crystal & case & method & remark & isotropic ¹⁹F hyperfine coupling constant [MHz] & anisotropic ¹⁹F hyperfine constant b (A∥ = a + 2b) [MHz] \\
\hline
4H-silicon carbide & pair made of boron incorporated on the carbon sublattice and a fluorine interstitial, 4H polytype, charge +1, spin 1/2, on the quasi-cubic site of C, about Cs symmetry, nucleus: F with 1 B at 1.43 Å and 1 Si at 1.68 Å, part of the defect, 1.43 Å from the atom with the most spin & DFT-HSE06 & in a test radical the isotropic part was over 25% off the all-electron value & 182 & 75.9 \\